bare Rh(111), surface Rh atom (bonded to 9 Rh, and to Cl of the adsorbate; level with the adsorbate-free surface's top heavy atom; one of 4 alike) beside intact adsorbed WCl5, coverage 1.01 per nm²
functional: r2SCAN+rVV10
remark: includes a rearrangement of the slab; may be in another magnetic state; at best metastable, as a reacted form is lower
shortest Rh–Rh bond length: 2.64 Å
Rh-Rh bond length (max): 2.72 Å
substrate–adsorbate bond distance d(Rh–Cl): 2.60 Å